DFT results

| Compound | Space group | Theory | Result | measured |
|---|---|---|---|---|
| CuYOS | Cmme, no. 67 | r²SCAN+D4 | net spin moment 0.0 Bohr magnetons per atom | - |
| IrO2 | Pbcn, no. 60 | r²SCAN | enthalpy of formation -0.9 eV/atom | IrO2 (P42/mnm): formation enthalpy = -250 kJ/mol, or -0.86 eV/atom |